Simulation summary

RPA (GPAW) run on O/Nb(110) adsorption system finished: adsorption energy of oxygen on increasing the coverage from 1/2 to 1 ML = -3.99 eV
LDA (VASP) run on Co Σ19(331) GB with C_Co at the loose site finished: E_seg per defect = -0.313 eV, grain-boundary energy γ_GB = 1.11 J/m^2
kinetic Monte Carlo on PET-MAD (a learned potential) run on oxygen on the (110) face of molybdenum after a 1000-langmuir dose of O2 at 300 K finished: oxygen coverage = 0.76 ML
r2SCAN (our DFT code, free layers: 2, k points: 12, layers: 4) run on O/Sc(0001) adsorption system finished: E_ads(O) at 1/4 ML = -6.84 eV, differential O adsorption energy from 1/4 to 1/2 ML = -6.78 eV, adsorption energy of oxygen on increasing the coverage from 1/2 to 1 ML = -6.71 eV, ΔΦ at 1/4 ML = -0.04 eV
PET-MAD (a learned potential) run on (10-11) Ru grain boundary containing one C atom in each of interstitial voids 1 and 3 finished: E_seg per defect = -0.236 eV, grain-boundary energy γ_GB = -0.176 J/m^2, volume expansion per unit boundary area = 1.01 Å
PET-MAD (a learned potential) run on N hopping along Si²⁺-O-Si²⁺ at a Si(001)/SiO2 interface, model A (across 10: Si-O-Si 139°) with charge +1 finished: ΔE_f referenced to the atom in the Si crystal and the host at the same charge q = 2.29 eV, migration energy = 0.405 eV
kinetic Monte Carlo on the mean of r2SCAN and BEEF-vdW run on oxygen on the (111) face of nickel after a 3-langmuir dose of O2 at 350 K finished: oxygen coverage = 0.23 ML
PET-MAD (a learned potential) run on a Σ13(510) grain boundary in Mo, second form, with O in hole 1 finished: E_seg per defect = -1.92 eV, grain-boundary energy γ_GB = 1.43 J/m^2, volume expansion per unit boundary area = 0.356 Å
a tunnelling model on r2SCAN (VASP, unrelaxed) run on wide sample 1 of the contact of amorphous Ti0.50Si0.50 on silicon with Si replaced by As at plane 5, site 1 (4 Si neighbours) finished: log10 of the specific contact resistivity in Ω·cm² = -9.51
kinetic Monte Carlo on the mean of r2SCAN and BEEF-vdW run on O adlayer formed by exposing a monolayer of Pt on Ir(111) to 100 langmuir of O2 at 300 K finished: oxygen coverage = 0.00 ML
PET-MAD (a learned potential, repeats: 2x2x1) run on O hopping along Si²⁺-NH(for O)-Si⁴⁺ at a Si(001)/SiO2 interface, model B (across 22: Si-O-Si 151°) at +1.5% strain finished: E_f (relative to the atom in c-Si) = 2.47 eV, migration energy = 1.42 eV
PET-MAD (a learned potential) run on O diffusion along the Si³⁺-Si³⁺-O path at the Si(001)/SiO2 interface (model B, entry 3, Si-Si distance 2.26 Å, Si-O-Si angle 128°) finished: reaction energy of the hop = 5.92 eV, migration energy = 6.48 eV
PET-MAD (a learned potential) run on S-doped Cu Σ5(310) GB (tight-site substitution) finished: E_seg per defect = -0.837 eV, grain-boundary energy γ_GB = 0.282 J/m^2, volume expansion per unit boundary area = 0.926 Å
PET-MAD (a learned potential) run on oxygen adsorbed on a single atomic layer of vanadium on nickel (111) subjected to +4% strain finished: E_ads(O) at 1/4 ML = -5.79 eV, differential O adsorption energy from 1/4 to 1/2 ML = -5.39 eV, adsorption energy of oxygen on increasing the coverage from 1/2 to 1 ML = -4.34 eV, O–surface stretching frequency at 1/4 ML = 568 cm^-1
PET-MAD (a learned potential) run on oxygen on the (111) face of palladium after a 1-langmuir dose of O2 at 700 K finished: adsorption energy of the last-adsorbed oxygen atoms = -2.23 eV, average adsorption energy per O atom = -2.21 eV
PET-MAD (a learned potential) run on Σ17(530) GB in Mo with B occupying interstitial position 1 finished: E_seg per defect = -2.74 eV, grain-boundary energy γ_GB = 0.271 J/m^2, volume expansion per unit boundary area = 0.295 Å
PET-MAD (a learned potential) run on O2 on the ruthenium (0001) surface at an oxygen coverage of 3/8 monolayer (oxygen placed away from the pair) finished: activation energy for O2 dissociation = 0.00 eV, O2 dissociative adsorption energy E_ads = -6.09 eV
PET-MAD (a learned potential) run on B hopping along O-Si⁴⁺-O at a thick rough Si(001)/SiO2 interface, model C (around 30: Si-O-Si 143° and 137°) with charge +1 finished: reaction energy of the hop = 0.164 eV, migration energy = 1.89 eV
PET-MAD (a learned potential) run on Ge hopping along Si¹⁺-O-C(for Si²⁺) at a Si(110)/SiO2 interface, model A (across 10: Si-O-Si 139°) at +4.2% strain finished: reaction energy of the hop = -1.24 eV, migration energy = 1.40 eV
LDA (VASP, on a learned potential's structure) run on C-doped Cu Σ11(113) grain boundary (interstitial site 1, 2-fold cell) finished: E_seg per defect = -0.909 eV, grain-boundary energy γ_GB = -0.331 J/m^2
LDA (SIESTA, unrelaxed, basis: double-ζ polarised) run on a Σ5(210) grain boundary in Co finished: area-specific resistance (ASR) = 0.5254 fΩ m²
r2SCAN (our DFT code, relaxing) run on Cu Σ5(310) GB + S_i (site 1) + O_Cu (loose site) finished: E_seg per defect = -1.02 eV, grain-boundary energy γ_GB = -0.663 J/m^2, volume expansion per unit boundary area = 1.52 Å
r2SCAN (VASP, relaxed, force limit: 0.01, spin orbit: False) run on a-Ti0.50Si0.50/Si interface model 3 with Sn_Si in plane 3 (site 1, 4 Si in the first shell) finished: segregation energy with respect to a bulk site = 0.0391 eV, shift in the Schottky barrier for electrons = -0.0331 eV, V_doped − V_undoped = 9.34 Å³
HSE06+SOC run on arsenic replacing silicon at site 1 (surrounded by 3 Ge and 1 Si) in atomic layer 1 of sample 15 of an amorphous Ti0.50(Si,Ge)0.50 contact on Si0.5Ge0.5 finished: segregation energy with respect to a bulk site = -1.01 eV, shift in the Schottky barrier for electrons = -0.417 eV